DFT results

Sn₂TeS (P4/mmm, No. 123) | r2SCAN meta-GGA | elastic constant C44 15.98 GPa | Poisson's ratio (Voigt–Reuss–Hill average) 0.252 | vL (polycrystal) 3.907 km s⁻¹ | polycrystalline transverse sound velocity 2.251 km s⁻¹ | Debye temperature from elastic constants 242.9 K